| compound | symmetry | functional | remark | result |
|---|---|---|---|---|
| Mo3 Ni2 Ru3 | #99 | PBEsol | - | lowest optical phonon frequency at Γ (imaginary shown as negative) 128.2 cm^-1 |
| Ni1 Pd2 Ta1 | #139 | EAM (force field) | doubtful: it relaxed to a cell whose proportions differ from the given one's by over 8% | elastic stiffness c44 58.43 GPa; ν_VRH 0.420; isotropic aggregate V_P 4.510 km s⁻¹; transverse acoustic velocity v_T in polycrystalline form 1.676 km s⁻¹; Θ_D (elastic) 231.4 K |